Calculated properties

V_O + H + F near the a-SiO2/a-InGaZnO4 interface (model 2), in the amorphous InGaZnO4, 6.6 Å away from interface 1
functional: HISS
remark: one site in one model; a nearby site is lower; a lower state of another sort isn't counted; a lower structure may be missing; not checked against measurements
passivation reaction energy (negative if exothermic) exchanging atoms with H2 molecules and F2 molecules, Fermi level at mid-gap of amorphous InGaZnO4: -6.21 eV
passivation reaction energy (negative if exothermic) from HF (Fermi level at mid-gap of amorphous InGaZnO4): -3.17 eV

bare Cu(110), reaction HfCl4 → HfCl3* + Cl*, 1.08 nm² cell
functional: rev-vdW-DF2//r²SCAN+rVV10
remark: r2SCAN+rVV10 missed its lab check on barriers; the saddle may be that of another motion
ΔE‡ (from the adsorbed state): 0.57 eV
transition-state energy referenced to the reactants at infinite separation: -1.22 eV

bare W(110), Hf atom (in Br4Hf; bonded to 4 Br, and to 4 W of the surface) of reacted HfBr4 (split into Br2Hf (on W) and 2 × Br (on W)), coverage 0.88 per nm²
functional: RPBE ΔSCF on r²SCAN+rVV10 geometries
remark: its lab check passed, but had no case like this; its calibration, in a metal, may not carry over; other products may be lower; less sure for a transition metal in a compound
Hf 4f7/2 core-level binding energy relative to EF (calibrated against one experimental peak): 15.01 eV

B-tantalum pentoxide, Rh_Ta defect, under the most favourable growth conditions for the dopant, Δμ_Rh = -0.72 eV and Δμ_Ta = -8.07 eV relative to the elemental phases
functional: r²SCAN with HSE06 band edges
remark: the defect may not keep this charge in a larger cell; not checked against measurements
defect formation energy of the -4 charge state for EF at the valence band edge: 15.79 eV

N2H4(ads) → NH2NH(ads) + H(ads) on Mo(110) at a (CH3)3CN precoverage of 1.7 nm⁻², slab area 1.75 × 10⁻¹⁴ cm² per cell
functional: r²SCAN+rVV10//rev-vdW-DF2
remark: the same calculation in rev-vdW-DF2 missed its lab check on clean surfaces' barriers
activation energy from the adsorbed reactant: 0.53 eV
ETS − E(separately adsorbed products): 1.97 eV

wurtzite-type AlN substituted with beryllium on 18.8% of the cation sites and compensating nitrogen vacancies on 6.25% of the nitrogen sites, cell and ions relaxed to zero stress, single Al39Be9N45 SQS cell
functional: PBEsol
static dielectric tensor component ε11 = ε22 at constant strain (3 ∥ c): 8.20
static k value along c at fixed strain: 9.74

diamond (carbon), Co_i defect, charge state -1, free-carrier scattering neglected, defect concentration 1 × 10²⁰ cm⁻³
functional: r²SCAN + T-matrix and Boltzmann transport
remark: this method missed its lab check on dopants that give free carriers
phonon thermal conductivity at 300 K including only the defect's force-constant perturbation and not its mass: 500 W/m-K

aluminum (Al) (Fm-3m), free-standing (100) slab, 1.79 nm thick,, 9-layer slab
functional: RPBE on rescaled r²SCAN geometries
remark: not checked against measurements
excess energy with respect to bulk at 0 K: 0.100 eV per atom
excess energy normalized by the nominal surface area at 0 K: 0.88 J/m2

aluminum nitride (AlN), N_Al defect, charge -2, spin 1, about Cs symmetry, nucleus: N with 1 N at 1.33 Å and 3 Al at 1.92 to 1.93 Å, 1.33 Å from the atom with the most spin
functional: HSE06
isotropic part of the nitrogen-14 hyperfine tensor: -0.27 MHz
¹⁴N anisotropic hyperfine constant b (A∥ = a + 2b): -3.85 MHz
¹⁴N nuclear quadrupole coupling constant: 2.12 MHz
quadrupole asymmetry parameter: 0.21
net spin within the atom's Voronoi cell: 0.302 electrons
s-orbital spin population in the atom's PAW sphere: 0.003 electrons

α-cristobalite SiO2(101) surface with a single-silanol density of 4.9 nm⁻², reaction O-AlMe2* + N2O → O-AlMe(OMe)* + N2 (oxidant's insertion; following O-H* + AlMe3 → O-AlMe2* + CH4; the grafted Al is bonded to one O and one OH of the surface), slab model with a 1.63 nm² lateral cell
functional: transition-state theory on rev-vdW-DF2//r²SCAN+rVV10
remark: not checked against measurements
lg(k/s⁻¹), adsorbed state → TS, at 300 °C: 0.0
lg(k/s⁻¹), adsorbed state → TS, at 400 °C: 2.0

reaction intermediate of RuCl2(CO)3 + BH3 → RuHCl(CO)3 + BH2Cl (ligand exchange, gas phase), on the singlet surface, new bonds made with the old ones still present
functional: ωB97X-D3(BJ)
B–Cl distance (bond formed in the reaction): 1.90 angstrom
B-Cl MBO (bond formed on reaction): 0.81

NH2/OH/NH-terminated amorphous Si2N2O (1.7, 3.4 and 3.4 groups/nm², respectively), tetrakis(dimethylamido)hafnium adsorbed, 1.18 nm² slab cell, gas phase at 10 Pa
functional: transition-state theory on HSE06-D3(BJ)//r²SCAN+rVV10
remark: not checked against measurements; crowded by its periodic images; one patch of a glass that a learned potential made; the adsorbed molecule has a nearly broken bond; the slab has a lower form
common logarithm of the fraction of sites occupied by the intact molecule at equilibrium at 250 °C, disregarding reactions: -7.2

gas-phase ion-pair formation e⁻ + Ti(SMe)4 → Ti(SMe)3⁺ + SMe⁻ + e⁻
functional: r²SCAN-D4//ωB97X-D3(BJ)
remark: not checked against measurements
thermochemical threshold at 0 K: 8.15 eV

*Ir(CH2CHCH2) → *Ir + *CH2CHCH2 on Ir(111)
functional: RPBE//rev-vdW-DF2
remark: this method puts whole depositions too far uphill
reaction energy relative to isolated adsorbed species, without coadsorbate interactions: 1.06 eV

bare α-Al2O3(0001), Si atom (in H8NSi3; bonded to 3 H and N; one of 2 alike) of reacted trisilylamine (split into H8NSi3 (on Al and O) and H (on Al)), coverage 0.73 per nm²
functional: PBEsol ΔSCF on r²SCAN+rVV10 geometries
remark: not checked against measurements; other products may be lower
Si 2p3/2 binding energy shift relative to Si bonded to 3 H and N in gas-phase SiH3(NSi2H6): -1.47 eV

amorphous multicomponent oxide with In, Ga and Zn cations in a mole ratio of 4:1:1, O atom (bonded to 2 In and 2 Ga; 3.82 Å from the defect) at interstitial H (charge -1; as H on metal; nearest metals In at 1.9 Å, In at 2.2 Å, In at 2.5 Å, In at 2.6 Å and Zn at 3.2 Å)
functional: HSE06 on r²SCAN geometries
remark: such values missed their lab check; a learned potential made the glass; usually not the lowest form at this charge; includes a lasting rearrangement of the glass
¹⁷O quadrupole coupling C_Q (eQV_zz/h): -2.39 MHz